Calculated properties

We ran r2SCAN on the Nᵢ defect in alpha-quartz silicon(IV) oxide (charge +1, C1 symmetry, local vibrational mode: the only one, mainly a stretch of O-N) (remark: its lab check passed, but had no case like this) and found that its harmonic wavenumber is 1596 1/cm, its harmonic frequency ω with nitrogen-15 substituted for the defect's nitrogen-14 atom is 1568 1/cm and its harmonic wavenumber after ¹⁶O → ¹⁸O isotopic substitution of one oxygen atom 1.21 Å from the defect's nitrogen is 1553 1/cm. When the band of the Sn-Si stretch of SiH2 bonded to Cl and Sn (one mode per cell) at the reacting site after the step SiH2Cl2(g) → SiH2Cl* + Cl* (at the two atoms of one dimer (bare Si and bare Sn)) on otherwise hydrogen-saturated 2×1 silicon (001) surface (supercell cross-section 2.4 nm²) is calculated with r2SCAN+rVV10 (remark: the product may have lower forms), the harmonic wavenumber is 301 1/cm and the vibrational wavenumber in the harmonic approximation with hydrogen exchanged for deuterium is 289 1/cm.